Computed values

r²SCAN+rVV10 run on Rh (111)/hexagonal MoS2 (0001) interface finished: shortest distance across = 2.31 Å, interface dipole = 0.188 eV
r²SCAN+rVV10 run on Al (111)/ZnSiO3 (100) interface finished: shortest distance across = 1.73 Å, interface dipole = 0.502 eV